First-principles data

Q: What does DFT-PBEsol give for a neutral Ag antisite on the La site (AgLa) (site 2 of 2) in La$_{5}$AgS$_{8}$ [I$\bar{4}$] (28-atom cell, from the pure elements)?
A: The defect formation enthalpy ΔH$_{f}$ is 6.27 eV.

Task: estimate the DFT-HSE06 result for a neutral Ar interstitial (Ar$_\text{i}$) in RbCl$_{2}$ [I4/mmm] (30-atom cell, Rb-rich) (remark: doubtful: it includes the strain energy of another functional's geometry).
Answer: defect formation enthalpy ΔH$_{f}$ 0.25 eV

Task: estimate the DFT-HSE06 result for a neutral vacancy on the S sublattice (VS) (site 2 of 4) in pseudo-hollandite TlCr$_{5}$S$_{8}$ (28-atom cell, from the pure elements) (remark: not the ground state; doubtful: it includes the strain energy of another functional's geometry).
Answer: defect formation enthalpy ΔH$_{f}$ 3.35 eV

Task: estimate the r2SCAN+SOC result for a neutral Si-on-Sn antisite (next to 1 Ge, 1 Si and 2 Sn) in Sn5Ge4Si3 [Cm] (36-atom cell, from the pure elements) (remark: doubtful: it includes the strain energy of another functional's geometry).
Answer: defect formation enthalpy ΔH$_{f}$ -0.33 eV

Task: estimate the rMS-RPBEl result for a neutral Lu interstitial in LuPdSn [P31m] (27-atom cell, from the pure elements) (remark: doubtful: it includes the strain energy of another functional's geometry).
Answer: defect formation enthalpy ΔH$_{f}$ 4.48 eV

Task: estimate the DFT-HSE06 result for a neutral O vacancy in Mn7CdO12 [Im-3] (40-atom cell, from the pure elements) (remark: doubtful: it includes the strain energy of another functional's geometry).
Answer: defect formation enthalpy ΔH$_{f}$ 2.94 eV

Q: What does DFT-r2SCAN give for a neutral vacancy on the Te sublattice (VTe) (site 2 of 8) in Cd$_{3}$Zn$_{5}$Te$_{8}$ [R3m] (48-atom cell, from the pure elements)?
A: The defect formation enthalpy ΔH$_{f}$ is 3.03 eV.

Task: estimate the DFT-r2SCAN result for a neutral vacancy on the N sublattice (VN) (site 6 of 6) in Ga$_{2}$AlN$_{3}$ [Pm] (24-atom cell, from the pure elements).
Answer: defect formation enthalpy ΔH$_{f}$ 3.89 eV

Q: What does PET-MAD-S 1.6 (machine-learned potential) give for a neutral Mo antisite on the W site (MoW) (next to 4 Mo and 4 W) in TaW$_{2}$Mo [F$\bar{4}$3m] (32-atom cell, from the pure elements)?
A: The defect formation enthalpy ΔH$_{f}$ is 0.06 eV.

Task: estimate the mBEEF result for a neutral native Ta interstitial (Ta$_\text{i}$) in Ba$_{3}$TaSn$_{2}$O$_{9}$ [P4/mmm] (30-atom cell, from the pure elements) (remark: doubtful: it includes the strain energy of another functional's geometry).
Answer: defect formation enthalpy ΔH$_{f}$ 5.24 eV

Task: estimate the DFT-PBEsol result for a neutral vacancy on the Ba sublattice (VBa) in BaCaMgAu$_{2}$ [I$\bar{4}$m2] (25-atom cell, from the pure elements).
Answer: defect formation enthalpy ΔH$_{f}$ 2.48 eV

Q: What does TM give for a neutral Ti antisite on the Te site (TiTe) (3-fold site) in Ti$_{4}$SnTe$_{8}$ [I$\bar{4}$m2] (26-atom cell, from the pure elements) (remark: doubtful: it includes the strain energy of another functional's geometry)?
A: The defect formation enthalpy ΔH$_{f}$ is 3.60 eV.